r2SCAN+rVV10 predicts that an O atom (in C6H15HfO3; bonded to H and Hf; accepting an H bond from O) of the adsorbed product of the step O-Hf(OiPr)3* + H2O → O-Hf(OH)(OiPr)2* + iPrOH (earlier: Hf(OiPr)4 monomer binds at O-H and loses OiPr as iPrOH) on (101)-oriented α-cristobalite SiO2 with a single-silanol surface concentration of 4.9 × 10¹⁴ cm⁻² (coverage 0.61 per nm²) (remark: the product may have lower forms) has an oxygen–hydrogen bond length of 0.96 Å, an oxygen–hafnium bond length of 2.03 Å, a H-to-acceptor distance in the hydrogen bond received from oxygen of 1.82 Å and a z − z(top heavy atom of the adsorbate-free surface) of 1.5 Å.

r2SCAN+rVV10 gives a surface O atom (bonded to H and 2 Al; donating an H bond to Cl; 2.4 Å below the adsorbate-free surface's top heavy atom) beside reacted SiMeCl3 (split into CH3Cl2Si (on O) and Cl (with no bond to the surface)) on amorphous Al2O3 with 7.2 OH per nm² (coverage 0.90 per nm²) (remark: one small patch, and a learned potential made the glass; the surface is metastable, as it has a lower form; other products may be lower) an oxygen–hydrogen bond length of 1.00 Å, a shortest O–Al bond of 1.77 Å, a maximum O–Al bond length of 1.80 Å and a H-bond distance between its own H and the accepting Cl atom of 2.03 Å.